Simulation summary

zinc blende Si0.5Ge0.5, substitutional Re on the Si site, an ordered alloy, charge 0, spin 1/2, about D2d symmetry, nucleus: Si with 4 Ge at 2.40 Å, 7.86 Å from the atom with the most spin, mean of 8 alike by DD-PBE0 on HSE06 geometries -> Voronoi spin population of the atom 0.002 electrons